Calculated properties

compound & case & method & remark & result \\
\hline
oxygen vacancy in amorphous In–Ga–Mg–O (In:Ga:Mg = 1:1:1) & averaged across sites & DFT (r2SCAN) & a learned potential made the glass; not checked against measurements & E_a,min (single vacancy hop, q = +2) 0.62 eV \\
H at an interstitial site in amorphous In-Al oxide (In:Al = 2:1 at. ratio) & averaged across sites & HSE06 (relaxed in HSE06) & a learned potential made the glass; not checked against measurements; only 6 of 12 sites gave a value; in r2SCAN it would probably ionise first at most sites; a larger cell would probably lower r2SCAN's barrier at some sites & lowest single-hop barrier from metal-bound H to hydroxyl, charge state -1 1.07 eV \\
V_O in amorphous In-Mg-O (In:Mg = 5:1 at. ratio) & averaged across sites & HSE06 (relaxed in HSE06) & a learned potential made the glass; not checked against measurements & E_a,min (single vacancy hop, q = +2) 0.61 eV \\
H interstitial in amorphous In-W-Zn-O (In:W:Zn = 3:1:2) & averaged across sites & DD-PBE0 & a learned potential made the glass; not checked against measurements; in r2SCAN it would probably ionise first at some sites & lowest barrier for a single H hop between metal atoms, charge state -1 0.90 eV \\
V_O+H complex in a-InSnO with In:Sn = 9:1 & averaged across sites & DFT (r2SCAN) & a learned potential made the glass; not checked against measurements; in r2SCAN it would probably ionise first at most sites & lowest single-hop barrier from metal-bound H to hydroxyl, charge state +1 1.28 eV; lowest barrier for a single H hop between metal atoms, charge state +1 1.43 eV \\
interstitial O in amorphous In-Ga-Zn oxide (In:Ga:Zn = 2:1:2) & mean over sites & DFT (r2SCAN) & a learned potential made the glass; not checked against measurements; it may sooner change its charge at some sites; a lower hop is often missed & lowest single-hop barrier (charge -2, the spare oxide ion moves on) 0.60 eV \\
interstitial F in amorphous InGaZnO4 (cooled at 270 K/ps) & mean over sites & hybrid DFT (HSE06) & a learned potential made the glass; not checked against measurements; a lower hop is often missed; one hop doesn't show how mobile it is & minimum single-hop activation energy for F migration, q = -1 0.95 eV \\
O at an interstitial site in amorphous In-Zn oxide (In:Zn = 1:3 at. ratio) & averaged across sites & DD-PBE0 & a learned potential made the glass; not checked against measurements; it may sooner change its charge at some sites; a lower hop is often missed & lowest single-hop barrier (charge -2, the spare oxide ion moves on) 0.69 eV \\
V_O+H complex in a-SnZnO with Sn:Zn = 1:1 & averaged across sites & HSE06 (relaxed in HSE06) & a learned potential made the glass; not checked against measurements; in r2SCAN it would probably ionise first at some sites & lowest single-hop barrier from metal-bound H to hydroxyl, charge state +1 0.93 eV \\
F at an interstitial site in amorphous In-Ga oxide (In:Ga = 1:2 at. ratio) & averaged across sites & DFT (r2SCAN) & a learned potential made the glass; not checked against measurements; a lower hop is often missed; one hop doesn't show how mobile it is & minimum single-hop activation energy for F migration, q = -1 1.05 eV \\
interstitial H2 in a-InGaZnO with In:Ga:Zn = 5:1:3 & averaged over sites lining the voids & HISS & a learned potential made the glass; not checked against measurements & minimum E_a for one intersite jump of H2 (q = 0) 1.09 eV \\
interstitial O in amorphous Ga-Zn oxide (Ga:Zn = 1:5) & mean over sites & DD-PBE0 & a learned potential made the glass; not checked against measurements; it may sooner change its charge at most sites; a lower hop is often missed & lowest single-hop barrier (charge 0, the O-O bond passes to another pair of O) 1.60 eV \\
an O vacancy holding one H in amorphous In-Sb oxide (In:Sb = 5:1) & mean over sites & HISS & a learned potential made the glass; not checked against measurements; in r2SCAN it would probably ionise first at some sites & lowest single-hop barrier from metal-bound H to hydroxyl, charge state +1 1.10 eV; lowest barrier for a single H hop between metal atoms, charge state +1 1.90 eV \\